Calculated properties

orthorhombic FeMgO₄ in No. 30
functional: revTPSS
magnetic moment per atom: 0.3 Bohr magnetons per atom

tetragonal Ag₂MgSe₄Si in No. 121, +3% uniaxial strain along [001]
functional: PET-MAD-S 1.6 (machine-learned potential)
remark: without LO-TO splitting
maximum zone-center phonon frequency (no LO-TO splitting): 413 1/cm

rhombohedral Cd₂HgS₂Se in No. 160, on the lattice of HgMg2S2Se
functional: PET-OMAD-S (machine-learned potential)
lowest zone-center optical phonon frequency (negative if imaginary): 17.85 1/cm

cubic AcClS in No. 216, -0.5% biaxial strain in the (111) plane
functional: HSE06
mean atomic volume: 29 Å³ per atom

cubic AsCoPd in No. 216
functional: HSE06
remark: doubtful: a missing or small moment may come from starting with too little spin, or none
single-crystal elastic constant C44: 54.84 GPa

CaPdAgZn in R3m
functional: r²SCAN+SOC
DOS within ~0.2 eV of EF: 0.368 states/eV per atom
avg. Fermi velocity vF: 8.601 10⁵ m/s

Cu2Bi2O2SSe in P4mm
functional: r²SCAN+D4
mean atomic volume: 16 Å³ per atom

Y4Ga2O in I4/mmm
functional: HSE06
mean atomic volume: 23 Å³ per atom

tetragonal ordered Mg₀.₅Zn₀.₅Hf₁.₅Zr₀.₅ in No. 139
functional: PBEsol
density: 9.604 g/cc
mean NN distance: 2.972 Å
a-axis length: 4.457 Å
unit-cell parameter c: 24.94 Å
average distance from Zr to its 12 nearest neighbors: 3.027 Å
average distance from Hf to its 12 nearest neighbors: 3.106 Å

tetragonal Cl₂F₂KNi in No. 123, on the lattice of KTiF2Cl2
functional: PET-OMat-S (machine-learned potential)
remark: without LO-TO splitting
maximum zone-center phonon frequency (no LO-TO splitting): 412 1/cm

orthorhombic BrF₂K₃ in No. 71
functional: SG4
static dielectric constant ε0: 6

tetragonal CdGe₂P₄Pb in No. 82
functional: HSE06
remark: doubtful: the cell and its end members may not have kept one structure
energy relative to the composition-weighted average of CdGeP₂ and PbGeP₂ in their I4̄2d forms: 73.64 meV/atom